Compound; Symmetry; Method; Result
trigonal Ag1 Cr1 F6 Mg1; P-31c, no. 163; r2SCAN+U; "Ag root mean square displacement (1D RMSD) at 0 K 0.047 angstrom; Mg root mean square displacement (1D RMSD) at 0 K 0.054 angstrom; Cr root mean square displacement (1D RMSD) at 0 K 0.043 angstrom; F root mean square displacement (1D RMSD) at 0 K 0.065 angstrom"
orthorhombic Ba1 Cu2 Se4 Sn1; Ama2, no. 40; r2SCAN+rVV10; "Ba root mean square displacement (1D RMSD) at 0 K 0.042 angstrom; Cu root mean square displacement (1D RMSD) at 0 K 0.054 angstrom; Sn root mean square displacement (1D RMSD) at 0 K 0.039 angstrom; Se root mean square displacement (1D RMSD) at 0 K 0.044 angstrom"
trigonal In2 Mg2 Se5; P-3m1, no. 164; r2SCAN+rVV10; "Mg root mean square displacement (1D RMSD) at 0 K 0.064 angstrom; In root mean square displacement (1D RMSD) at 0 K 0.043 angstrom; Se root mean square displacement (1D RMSD) at 0 K 0.046 angstrom"
orthorhombic Mg2 O4 Pd1; Imma, no. 74; DFT-r2SCAN; "Mg root mean square displacement (1D RMSD) at 0 K 0.049 angstrom; Pd root mean square displacement (1D RMSD) at 0 K 0.029 angstrom; O root mean square displacement (1D RMSD) at 0 K 0.051 angstrom"
monoclinic Al1 O3 V1; P2₁/m, no. 11; r2SCAN+U; "Al root mean square displacement (1D RMSD) at 0 K 0.043 angstrom; V root mean square displacement (1D RMSD) at 0 K 0.037 angstrom; O root mean square displacement (1D RMSD) at 0 K 0.051 angstrom"
orthorhombic Au1 Ba1 F1 Se1; Cmme, no. 67; DFT-r2SCAN; "Ba root mean square displacement (1D RMSD) at 0 K 0.040 angstrom; Au root mean square displacement (1D RMSD) at 0 K 0.043 angstrom; Se root mean square displacement (1D RMSD) at 0 K 0.045 angstrom; F root mean square displacement (1D RMSD) at 0 K 0.067 angstrom"
tetragonal In2 S8 Zn5; I-4m2, no. 119; DFT-r2SCAN; "Zn root mean square displacement (1D RMSD) at 0 K 0.049 angstrom; In root mean square displacement (1D RMSD) at 0 K 0.041 angstrom; S root mean square displacement (1D RMSD) at 0 K 0.051 angstrom"
orthorhombic CaHfO₃; Pnma, no. 62; DFT-r2SCAN; "Ca root mean square displacement (1D RMSD) at 0 K 0.049 angstrom; Hf root mean square displacement (1D RMSD) at 0 K 0.027 angstrom; O root mean square displacement (1D RMSD) at 0 K 0.057 angstrom"